Within PBE0-D3(BJ)//ωB97X-D3(BJ), the gas-phase addition Ta((CH3)3CN)(N(CH3)2)3 + BH3 → TaH(BH2NC(CH3)3)(N(CH3)2)3 (remark: not checked against measurements; part of the path wasn't followed, so the barrier may be higher) is found to have a relative enthalpy ΔH of the singlet TS in step 2 of 2 at 298 K (separated reactants as zero) of -109.2 kJ/mol.
the gas-phase ligand exchange SiBr4 + AlH3 → SiHBr3 + AlH2Br was studied in CCSD(T)//ωB97X-D3(BJ) (remark: not checked against measurements; its basis overbinds saddles with such heavy atoms, so the barrier is probably too low), where its relative enthalpy ΔH of the singlet TS in step 1 of 2 at 298 K (separated reactants as zero) equals 4.5 kJ/mol.
the exchange reaction WOF<sub>4</sub>(g) + BH<sub>3</sub>(g) → WH(O)F<sub>3</sub>(g) + BH<sub>2</sub>F(g) was studied in PW6B95-D3(BJ)//ωB97X-D3(BJ) (remark: not checked against measurements), where its relative enthalpy ΔH of the singlet TS in step 2 of 2 at 298 K (separated reactants as zero) equals -35.0 kJ/mol.
Within PBE0-D3(BJ)//ωB97X-D3(BJ) (ωB97X-V for some structures), the gas-phase oxidative addition MoCp(CO)(NO) + H2 → MoH2Cp(CO)(NO) (remark: the same calculation in ωB97M-V missed its lab check on activation energies) is found to have a transition-state enthalpy at 298 K (relative to the separated reactants, quintet path, step 2 of 2) of 180.9 kJ/mol.